DFT results

Sc2AlN3 (I4/mmm, no. 139), +3% axial strain in the [001] direction by revPBE => volume 11.0 Å³ per atom
ordered Ga0.5Al0.5N (P3m1, no. 156), ε_biax = +2% in the (0001) plane by PBEsol => lattice constant a 3.209 Å, lattice constant c 5.043 Å, density 4.605 g/cm³, mean distance to the nearest neighbour 1.924 Å, shortest distance from Ga to its first shell of neighbours 1.956 Å, longest distance from Ga to its first shell of neighbours 1.966 Å
Ca2SO (P4/mmm, no. 123) by r2SCAN (remark: doubtful: it includes the strain energy of another functional's geometry) => energy of mixing from CaO and CaS in the Fm-3m structure 297.5 meV/atom
InB3N4 (P-43m) by PBEsol => lowest optical phonon at the zone centre (negative if imaginary) 272.7 cm⁻¹